First-principles data

r2SCAN+rVV10 with PBEsol's Born charges and ε∞ predicts that the Ruddlesden–Popper (RP) compound Ba$_2$HfO$_4$ (stress-free, space group I4/mmm, the ideal Ruddlesden-Popper cell's axes a ≤ b, single domain at 0 K and fixed strain) has an ε$_s$ along a of 31.6, a static relative permittivity along the b axis of 31.6 and a static dielectric constant along c of 18.1.

r2SCAN+rVV10 with PBEsol's Born charges and ε∞ predicts that the perovskite phase of CdSnO$_3$ (fully relaxed Pnma, axes a$_{pc}$ ≤ b$_{pc}$ ≤ c$_{pc}$, single-domain response at 0 K and constant strain) has an ε$_s$ along a of 15.2, a static relative permittivity along the b axis of 15.2 and a static dielectric constant along c of 44.1.